First-principles data

LAK on r²SCAN geometries predicts that an O atom (bonded to 3 Ga; 3.69 Å from the defect) at an O vacancy holding two H (charge 0; as two H on metals; the missing O was bonded to 3 Ga; nearest metals Ga at 1.6 Å, Ga at 2.0 Å, Ga at 2.1 Å, Ga at 3.0 Å and Ga at 3.6 Å) in Ga₂O₃ in the amorphous phase (remark: such values missed their lab check; a learned potential made the glass) has a quadrupole coupling C_Q of ¹⁷O of 3.64 MHz.
HSE06 on r²SCAN geometries predicts that an O atom (bonded to 1 Ga and 2 Zn; 3.25 Å from the defect) at an O vacancy holding two H (charge +2; as one H on metal and a hydroxyl; the missing O was bonded to 1 In and 2 Ga; nearest metals Ga at 1.9 Å, In at 1.9 Å, Ga at 3.1 Å, Ga at 3.2 Å and Ga at 3.6 Å) in amorphous In-Ga-Zn-O (In:Ga:Zn = 2:3:1) (remark: such values missed their lab check; a learned potential made the glass; includes a lasting rearrangement of the glass) has a quadrupole coupling C_Q of ¹⁷O of 4.23 MHz.
DFT-r2SCAN predicts that an O atom (bonded to 1 In and 3 Zn; 3.89 Å from the defect) at an O vacancy (charge +2; the missing O was bonded to 1 In and 3 Zn; nearest metals Zn at 2.3 Å, In at 2.3 Å, Zn at 2.6 Å, Zn at 2.7 Å and Zn at 2.7 Å) in indium zinc oxide (amorphous, 1 In per 3 Zn) (remark: such values missed their lab check; a learned potential made the glass) has a quadrupole coupling C_Q of ¹⁷O of 1.33 MHz and a field-gradient asymmetry η of 0.29.
HSE06 on r²SCAN geometries gives an O atom (bonded to 1 In and 2 Ga; to 1 In, 2 Ga and 1 Zn without the defect; 2.75 Å from the defect) at an O vacancy holding one H (charge -1; as H on metal; the missing O was bonded to 1 In, 1 Ga and 1 Zn; nearest metals Zn at 1.7 Å, In at 1.9 Å, Ga at 2.3 Å, Ga at 2.6 Å and Ga at 3.1 Å) in InGaZnO₄ in the amorphous phase (remark: such values missed their lab check; a learned potential made the glass; it may ionize in a larger cell; metals trap two of the electrons, and in HSE06 such forms are almost never as stable as charge +1) a quadrupole coupling C_Q of ¹⁷O of 4.92 MHz.
DFT-r2SCAN gives an O atom (bonded to 3 In and 1 Zn; 3.54 Å from the defect) at interstitial H (charge +1; as a hydroxyl; nearest metals Zn at 2.4 Å, Zn at 2.5 Å, Zn at 2.5 Å, Zn at 2.6 Å and In at 2.7 Å) in indium zinc oxide (amorphous, 1 In per 5 Zn) (remark: such values missed their lab check; a learned potential made the glass) a quadrupole coupling C_Q of ¹⁷O of 2.62 MHz and a field-gradient asymmetry η of 0.82.
DFT-r2SCAN predicts that an O atom (bonded to 3 Ga; 2.89 Å from the defect) at an O vacancy (charge +2; the missing O was bonded to 3 Ga; nearest metals Ga at 2.1 Å, Ga at 2.4 Å, Ga at 2.5 Å, In at 3.2 Å and Ga at 3.3 Å) in indium gallium oxide (amorphous, 1 In per 2 Ga) (remark: such values missed their lab check; a learned potential made the glass) has a quadrupole coupling C_Q of ¹⁷O of 6.12 MHz and a field-gradient asymmetry η of 0.17.
r²SCAN with semicore states gives an O atom (bonded to 2 Ga and 2 Zn at 1.86 to 2.17 Å) in gallium zinc oxide (amorphous, 1 Ga per 2 Zn) (defect-free, quenched sample 3) (remark: such values missed their lab check; a learned potential made the glass) a quadrupole coupling C_Q of ¹⁷O of -3.01 MHz.
DFT-r2SCAN predicts that an O atom (bonded to 1 In and 2 Ga; 3.93 Å from the defect) at an O vacancy (charge +2; the missing O was bonded to 2 In and 1 Ga; nearest metals Ga at 2.1 Å, In at 2.2 Å, In at 2.3 Å, In at 3.1 Å and Zn at 3.4 Å) in amorphous In-Ga-Zn-O (In:Ga:Zn = 3:1:1) (remark: such values missed their lab check; a learned potential made the glass) has a quadrupole coupling C_Q of ¹⁷O of 4.63 MHz and a field-gradient asymmetry η of 0.06.
LAK on r²SCAN geometries predicts that an O atom (bonded to 3 Zn at 1.88 to 1.94 Å) in amorphous Ga-Zn oxide (Ga:Zn = 1:1) (defect-free, quenched sample 8) (remark: such values missed their lab check; a learned potential made the glass) has a quadrupole coupling C_Q of ¹⁷O of 5.47 MHz.
DFT-r2SCAN predicts that an O atom (of a hydroxyl; neighbours Ga at 1.87 Å (which has 4 O), Ga at 2.29 Å (5 O); H at 0.969 Å; 0.97 Å from the defect) at interstitial H (charge -1; as a hydroxyl; nearest metals Ga at 2.4 Å, Ga at 2.6 Å, Ga at 2.7 Å, Ga at 2.7 Å and Ga at 2.8 Å) in indium gallium oxide (amorphous, 1 In per 5 Ga) (remark: such values missed their lab check; a learned potential made the glass; metals trap two of the electrons, and in HSE06 such forms are almost never as stable as charge +1; the sign means little, as η is near 1) has a quadrupole coupling C_Q of ¹⁷O of 6.53 MHz and a field-gradient asymmetry η of 0.93.
DFT-r2SCAN predicts that an O atom (bonded to 2 Ga and 1 Zn; 3.20 Å from the defect) (the lower in coupling of 2 such) at an O vacancy (charge 0; the missing O was bonded to 2 Ga and 1 Zn; nearest metals Zn at 1.6 Å, Ga at 1.7 Å, Ga at 1.7 Å, Ga at 3.2 Å and Ga at 3.7 Å) in gallium zinc oxide (amorphous, 5 Ga per 1 Zn) (remark: such values missed their lab check; a learned potential made the glass) has a quadrupole coupling C_Q of ¹⁷O of -5.87 MHz and a field-gradient asymmetry η of 0.62.
HSE06 on r²SCAN geometries gives an O atom (bonded to 1 In and 2 Zn; 3.08 Å from the defect) at an O vacancy (charge 0; the missing O was bonded to 1 In and 2 Zn; nearest metals Zn at 1.7 Å, In at 1.8 Å, Zn at 2.3 Å, Zn at 3.4 Å and Zn at 3.5 Å) in indium zinc oxide (amorphous, 1 In per 1 Zn) (remark: such values missed their lab check; a learned potential made the glass; the structure isn't a minimum in HSE06) a quadrupole coupling C_Q of ¹⁷O of 4.82 MHz.
LAK on r²SCAN geometries gives an O atom (bonded to 1 Ga and 2 Zn at 1.82 to 1.94 Å) in amorphous In-Ga-Zn-O (In:Ga:Zn = 5:1:6) (defect-free, quenched sample 5) (remark: such values missed their lab check; a learned potential made the glass) a quadrupole coupling C_Q of ¹⁷O of 4.85 MHz.
LAK on r²SCAN geometries predicts that an O atom (bonded to 2 Ga and 2 Zn; to 1 Ga and 2 Zn without the defect; 3.80 Å from the defect) at an O vacancy with one H 2.5 Å away (charge -1; as H on metal; the missing O was bonded to 2 Ga and 2 Zn; the metals nearest to the vacant site are Zn at 1.6 Å, Ga at 2.1 Å, Ga at 2.2 Å, Zn at 2.4 Å and Ga at 3.6 Å) in gallium zinc oxide (amorphous, 2 Ga per 1 Zn) (remark: such values missed their lab check; a learned potential made the glass; metals trap two of the electrons) has a quadrupole coupling C_Q of ¹⁷O of -3.09 MHz.
LAK on r²SCAN geometries gives an O atom (neighbours Ga at 1.88 Å (which has 5 O), In at 2.06 Å (5 O), In at 2.29 Å (6 O), In at 2.39 Å (6 O); 2.56 Å from the defect) at interstitial H (charge -1; as H on metal; nearest metals In at 1.7 Å, Ga at 2.6 Å, In at 2.8 Å, In at 3.0 Å and In at 3.4 Å) in amorphous In-Ga oxide (In:Ga = 2:1) (remark: such values missed their lab check; a learned potential made the glass; usually not the lowest form at this charge; includes a lasting rearrangement of the glass; the sign means little, as η is near 1) a quadrupole coupling C_Q of ¹⁷O of -2.64 MHz and a field-gradient asymmetry η of 0.96.
LAK on r²SCAN geometries gives an O atom (bonded to 2 Ga and 1 Zn; 3.83 Å from the defect) at interstitial H (charge +1; as a hydroxyl; nearest metals Ga at 2.3 Å, Zn at 2.4 Å, Zn at 2.4 Å, Ga at 2.7 Å and Ga at 3.0 Å) in amorphous In-Ga-Zn oxide (In:Ga:Zn = 1:4:1) (remark: such values missed their lab check; a learned potential made the glass) a quadrupole coupling C_Q of ¹⁷O of 3.86 MHz.
HSE06 on r²SCAN geometries predicts that an O atom (bonded to 3 In; 3.39 Å from the defect) at interstitial H (charge -1; as H on metal; nearest metals Ga at 1.6 Å, In at 2.3 Å, In at 3.0 Å, Ga at 3.4 Å and In at 3.5 Å) in indium gallium oxide (amorphous, 3 In per 1 Ga) (remark: such values missed their lab check; a learned potential made the glass; usually not the lowest form at this charge; includes a lasting rearrangement of the glass) has a quadrupole coupling C_Q of ¹⁷O of 3.91 MHz.
DFT-r2SCAN gives an O atom (bonded to 1 In and 2 Ga; 2.86 Å from the defect) at interstitial H (charge -1; as a hydroxyl; nearest metals Ga at 2.2 Å, Zn at 2.4 Å, Zn at 2.5 Å, Ga at 2.5 Å and Zn at 2.6 Å) in amorphous In-Ga-Zn-O (In:Ga:Zn = 1:2:1) (remark: such values missed their lab check; a learned potential made the glass; metals trap two of the electrons, and in HSE06 such forms are almost never as stable as charge +1; includes a lasting rearrangement of the glass) a quadrupole coupling C_Q of ¹⁷O of 5.67 MHz and a field-gradient asymmetry η of 0.32.
HSE06 on r²SCAN geometries predicts that an O atom (bonded to 1 In and 2 Ga; 2.44 Å from the defect) at an O vacancy (charge +2; the missing O was bonded to 1 In, 2 Ga and 1 Zn; nearest metals In at 2.3 Å, Zn at 2.4 Å, Ga at 2.6 Å, Ga at 2.7 Å and Ga at 3.1 Å) in amorphous In-Ga-Zn-O (In:Ga:Zn = 3:2:1) (remark: such values missed their lab check; a learned potential made the glass) has a quadrupole coupling C_Q of ¹⁷O of 5.10 MHz.
LAK on r²SCAN geometries predicts that an O atom (bonded to 2 Ga and 1 Zn; to 1 Ga and 2 Zn without the defect; 2.52 Å from the defect) at an O vacancy with one H 2.9 Å away (charge -1; as H on metal; the missing O was bonded to 1 Ga and 3 Zn; the metals nearest to the vacant site are Zn at 1.7 Å, Ga at 1.7 Å, Zn at 1.7 Å, Zn at 2.6 Å and Zn at 2.9 Å) in amorphous In-Ga-Zn oxide (In:Ga:Zn = 1:3:6) (remark: such values missed their lab check; a learned potential made the glass; metals trap two of the electrons, and in HSE06 such forms are almost never as stable as charge +1) has a quadrupole coupling C_Q of ¹⁷O of 5.25 MHz.
r²SCAN with semicore states predicts that an O atom (bonded to 4 In at 2.10 to 2.28 Å) in indium zinc oxide (amorphous, 5 In per 1 Zn) (defect-free, quenched sample 6) (remark: such values missed their lab check; a learned potential made the glass) has a quadrupole coupling C_Q of ¹⁷O of 3.86 MHz.
DFT-r2SCAN gives an O atom (bonded to 4 In; 2.99 Å from the defect) at an O vacancy (charge 0; the missing O was bonded to 4 In; nearest metals In at 1.8 Å, In at 2.0 Å, In at 2.4 Å, In at 2.7 Å and In at 3.9 Å) in amorphous In-Ga-Zn-O (In:Ga:Zn = 10:1:1) (remark: such values missed their lab check; a learned potential made the glass) a quadrupole coupling C_Q of ¹⁷O of 1.74 MHz and a field-gradient asymmetry η of 0.72.
HSE06 on r²SCAN geometries gives an O atom (bonded to 2 In, 1 Ga and 1 Zn; 3.74 Å from the defect) at interstitial H (charge -1; as a hydroxyl; nearest metals Ga at 2.4 Å, In at 2.5 Å, Ga at 2.7 Å, Zn at 2.7 Å and In at 2.7 Å) in amorphous In-Ga-Zn-O (In:Ga:Zn = 2:1:1) (remark: such values missed their lab check; a learned potential made the glass; metals trap two of the electrons, and in HSE06 such forms are almost never as stable as charge +1; includes a lasting rearrangement of the glass; the sign means little, as η is near 1) a quadrupole coupling C_Q of ¹⁷O of -2.77 MHz.
HSE06 on r²SCAN geometries predicts that an O atom (bonded to 4 In; 2.91 Å from the defect) at interstitial H (charge +1; as a hydroxyl; nearest metals Zn at 2.4 Å, Zn at 2.4 Å, In at 2.5 Å, In at 2.6 Å and In at 2.7 Å) in amorphous In-Ga-Zn-O (In:Ga:Zn = 2:1:3) (remark: such values missed their lab check; a learned potential made the glass) has a quadrupole coupling C_Q of ¹⁷O of -0.85 MHz.